Computed values

We ran r²SCAN on Al substituting for Ni at the Σ5 (210)[001] symmetric tilt grain boundary in fluorite NiSi2 (substituting on the most compressed Ni site, one solute atom per 1.30 nm²) (remark: not checked against measurements) and found that its solute segregation energy, referenced to a substitutional site in bulk NiSi2 (negative values favour segregation) is -0.03 eV.
We ran r²SCAN on S substituting for Si at the coincidence interface of Si-terminated NiSi2(111) with Ti-terminated TiN(111) (substituting on the most open Si site, one solute atom per 0.88 nm², matched at 7:12 surface cells, rotated by 10.9°, TiN strained by -2.8% and -2.8%) (remark: not checked against measurements; an idealized interface, with no sites tried inside the TiN) and found that its solute segregation energy, referenced to a substitutional site in bulk NiSi2 (negative values favour segregation) is -1.43 eV.